Simulation summary

Task: estimate the rSCAN result for orthorhombic YNi4Si (Cmmm, orthorhombic) (remark: doubtful: it includes the strain energy of another functional's geometry).
Answer: enthalpy of formation -0.60 eV per atom